Te-substituted AlP (F-43m, 3.12% Te occupancy on the P site, 7.6×10²⁰ cm⁻³), periodic array of neutral dopants, at the undoped r2SCAN lattice, no spin-orbit coupling by TASK on r²SCAN geometries (remark: the same calculation in HSE06 missed its lab check) => optical mass m$_{opt}$ of the unperturbed host bands filled to the same electron concentration 0.405 m_0, ħω_p (unscreened, undoped host in the RBA, equal electron density) 1.61 eV
Se-substituted GaP (F-43m, 1.56% Se occupancy on the P site, 3.9×10²⁰ cm⁻³), periodic array of neutral dopants, at the undoped r2SCAN lattice, no spin-orbit coupling by TASK on r²SCAN geometries (remark: the same calculation in HSE06 missed its lab check) => optical mass m$_{opt}$ of the unperturbed host bands filled to the same electron concentration 0.356 m_0, ħω_p (unscreened, undoped host in the RBA, equal electron density) 1.22 eV